HSE12s run on Ba6Cu3Al2Ga19 [P2], far pair (remark: doubtful: it includes the strain energy of another functional's geometry) finished: defect–defect interaction energy (negative if attractive) = 0.121 eV
rVV10 run on Ga3In9SbSe11 [#189], middle dopant–dopant configuration finished: defect–defect interaction energy (negative if attractive) = -0.134 eV
PET-OMat-S+D3(BJ) (machine-learned potential) run on In7GaGeP7 [P1], middle pair finished: defect–defect interaction energy (negative if attractive) = 0.164 eV
DFT (r2SCAN) run on Cu2K4RaRb5Sb4 [#8], two widely spaced dopants (remark: doubtful: it includes the strain energy of another functional's geometry) finished: defect–defect interaction energy (negative if attractive) = 0.360 eV
SG4 run on Ta8VN9 [Cc], middle pair (remark: doubtful: it includes the strain energy of another functional's geometry) finished: defect–defect interaction energy (negative if attractive) = -0.061 eV
DFT (r2SCAN) run on Al7GeIn4P12 [#1], pair in the close arrangement (remark: doubtful: the reference from which the result counts may be unsound) finished: defect–defect interaction energy (negative if attractive) = -0.317 eV
PET-OMat-S (machine-learned potential) run on Pt16Au2Ag9 [Cm], middle pair finished: defect–defect interaction energy (negative if attractive) = 0.001 eV
vdW-DF-C09 run on Ga5GeIn2P2Sb6 [#1], two widely spaced dopants (remark: doubtful: it includes the strain energy of another functional's geometry) finished: defect–defect interaction energy (negative if attractive) = -0.087 eV